DFT results

K5NiAs2 (#194) by GGA-PBE → formation energy -0.3 eV/atom
SrGa2ZrO6 (R32) by GGA-PBEsol → formation energy -2.5 eV/atom
Na2Co5Ge4O14 (P-1) by PBE+U → formation energy -1.8 eV/atom
Pd2GeSi (Pmn21) by GGA-PBEsol → formation energy -0.6 eV/atom
K2PbZnAs2 (#187) by r²SCAN → formation energy -0.3 eV/atom
K4Mn2O5 (#14) by PBE+U → formation energy -1.8 eV/atom
V10Ge3Si3 (Fmm2) by GGA-PBE → formation energy -0.5 eV/atom
Li2NaBi (#225) by GGA-PBEsol → formation energy -0.5 eV/atom
Ge3SnO8 (C2/m) by LDA (remark: doubtful: it includes the strain energy of another functional's geometry) → formation energy -2.0 eV/atom
SnMoS4 (#74) by PET-MAD-S 1.6 (machine-learned potential) → formation energy -0.6 eV/atom
NaCl-type LaSe by LDA → formation energy -2.0 eV/atom; vs expt.: formation enthalpy -398.5 kJ/mol (298.15 K, derived from measured atomisation enthalpy, Knudsen effusion mass spectrometry)
VSSe (#187) by r²SCAN (remark: doubtful: it includes the strain energy of another functional's geometry) → formation energy -0.9 eV/atom